First-principles data

rhombohedral In₃CrO₆ (No. 148) | r²SCAN+U | m*_DOS (electrons): 0.25 m_e | effective DOS Nc (T = 300 K): 3.1e+18 cm⁻³ | E(next same-spin CB) − E(lowest CB): 1.85 eV | opposite-spin CB edge relative to the overall CB minimum: 0.01 eV | valence-band hole effective mass: 14 m_e | hole density-of-states effective mass: 15 m_e